Calculated properties

## monoclinic La2OSe2 [#14]
phonons at Γ and the response to a field (r2SCAN+rVV10) results
AMSET input static dielectric constant ε0: 19.2
polar phonon effective energy ħω_eff: 33 meV

## tetragonal Cd5OS4 [#82], temperature: 600, bands: hse06, carriers: electrons, doping: 19
phonons at Γ and the response to a field (r2SCAN+rVV10) results
AMSET input static dielectric constant ε0: 9.7
polar phonon effective energy ħω_eff: 40 meV

## triclinic Ba9Nb2OCN10 [#2]
phonons at Γ and the response to a field (r2SCAN) results
AMSET input static dielectric constant ε0: 22.5
polar phonon effective energy ħω_eff: 36 meV

## monoclinic Al2Sr3P4 [#15]
phonons at Γ and the response to a field (r2SCAN+rVV10) results
AMSET input static dielectric constant ε0: 14.6
polar phonon effective energy ħω_eff: 32 meV

## monoclinic In2Ag2TeS3 [#5]
phonons at Γ and the response to a field (r2SCAN+rVV10) results
AMSET input static dielectric constant ε0: 10.5
polar phonon effective energy ħω_eff: 27 meV

## Cu2CdSiSe4 [Pmn21]
phonons at Γ and the response to a field (r2SCAN) results
AMSET input static dielectric constant ε0: 10.6
polar phonon effective energy ħω_eff: 22 meV

## InAlSb2 [I-42d]
phonons at Γ and the response to a field (r2SCAN+rVV10) results
AMSET input static dielectric constant ε0: 13.8
polar phonon effective energy ħω_eff: 24 meV

## CdSiAsP [I212121]
phonons at Γ and the response to a field (r2SCAN) results
AMSET input static dielectric constant ε0: 12.9
polar phonon effective energy ħω_eff: 32 meV